Simulation summary

Formula & Space group & Case & Method & Remark & Result \\
\hline
CeF₄(H₂O)₃⁻ (aq) & - & distorted capped trigonal prismatic, doublet & B3LYP-D4/C-PCM with no outer waters & - & minimum bond length r_min(Ce–F) 2.248 Å; largest cerium–fluorine bond distance 2.307 Å; shortest bond distance between cerium and an aqua ligand 2.784 Å; longest Ce–water bond distance 2.942 Å \\
a single F adatom on monolayer h-BN & - & - & r2SCAN+rVV10 & - & nearest-neighbor N distance at the saddle point of the minimum-barrier hop 2.08 Å; adatom height at the transition state of the easiest hop, relative to the clean surface's outermost atom 1.96 Å; Bader charge at the transition state of the lowest-barrier hop -0.46 e; absolute Hirshfeld spin moment of the adatom at the saddle point of the easiest hop 0.50 μ_B \\
quartz (SiO₂) & P3₂21 & As_{Si}-Al_{Si} pair, total magnetization (μB): 1 for q = -1, 0 for q = -2 & DFT (r2SCAN) & one charge is never the lowest (negative U); the pair isn't bound at some charges & ΔQ (-1/-2) 2.97 amu^½ Å; largest atomic displacement between the -1 and -2 charge states 0.27 Å \\
clean tungsten (110) surface & - & ordered monolayer of the alcohol C10H5F17O (R-OH → RO* + ½ H2, R = 1H,1H,2H,2H-perfluorodecyl), molecular coverage 2.36 nm⁻², 1 per periodic cell & optB88-vdW on rev-vdW-DF2 geometries & not checked against measurements; noisy by about 0.05 eV & bare-surface work function Φ_0 5.06 eV \\
acetylacetonate (acac) adlayer on Pt(111) & - & 1.69 nm² cell, acac: acetylacetonate & optB88-vdW//rev-vdW-DF2 & not checked against measurements & mean formation energy per adsorbate at 4.1 per nm², referenced to CH₄(g), H₂O(g) and H₂(g) 5.11 eV; mean formation energy per adsorbate at 5.3 per nm², referenced to CH₄(g), H₂O(g) and H₂(g) 5.46 eV \\
Cu & Fm-3m & kink in the step along [011] on the (100) surface, unreconstructed, from the vicinal (29 -5 3) surface with kinks 10.1 Å apart and terraces 9.1 Å wide & RPBE on rescaled PBEsol geometries & the same calculation in r2SCAN+rVV10 missed its lab check; not converged with the slab's thickness or the k-mesh & inverse linear density of thermal kinks estimated at 25 °C with no kink–kink interaction 9.2 nm; inverse linear density of thermal kinks estimated at 200 °C with no kink–kink interaction 2.1 nm \\
MeOH adsorbed on GaN(0001), with three F for every four top Ga atoms & - & molecularly adsorbed at 0.95 per nm² & ωB97M-V//r2SCAN+rVV10 & not checked against measurements; the slab has an unscreened polarization field; a bond of the surface opens & adsorption energy, negative when adsorption is favourable -1.93 eV \\
Se-substituted GaP (F-43m, P-site dopant fraction 6.25%, dopant concentration 1.5×10²¹ cm⁻³) & - & non-SOC calculation, ordered array of neutral impurities, host at its undoped r2SCAN lattice constants & TASK on r2SCAN geometries & the same calculation in HSE06 missed its lab check & calculated Δ(E_C − E_V) of the pristine host with the same density n of jellium-compensated electrons -0.051 eV \\